[DFT (PBEsol)] SnSi3O8 (space group C2/m), C2/m order: total-energy difference E − E(ordered P2/m) = -8.746 meV per atom
[hybrid DFT (HSE06)] Sn2GeSiO8 (space group C2/m) (remark: doubtful: it includes the strain energy of another functional's geometry): total-energy difference E − E(ordered P2/m) = -13.72 meV per atom
[PET-MAD-S 1.6 (machine-learned potential)] ordered Ta0.5Nb0.5W (space group No. 12), C2/m configuration, 44% heteroatomic pairs: total-energy difference E − E(ordered P2/m) = -0.311 meV per atom
[PET-OMAD-S+D3(BJ) (machine-learned potential)] Sn2S3Se (space group P21/m): total-energy difference E − E(ordered P2/m) = -1.529 meV per atom
[DFT (PBEsol)] Li2NaF3 (space group No. 164): total-energy difference E − E(ordered P2/m) = -23.69 meV per atom
[MACE-MPA-0+D3(BJ) (machine-learned potential)] ordered YGa0.5Al0.5N2 (space group No. 65): total-energy difference E − E(ordered P2/m) = 116.1 meV per atom
[DFT-LDA] ScInAl2N4 (space group Imma), Imma order with 62% unlike pairs (remark: doubtful: it includes the strain energy of another functional's geometry): total-energy difference E − E(ordered P2/m) = 63.98 meV per atom
[MACE-MPA-0 (machine-learned potential)] ordered Ta1.5Nb0.5C (space group No. 6): total-energy difference E − E(ordered P2/m) = -1.959 meV per atom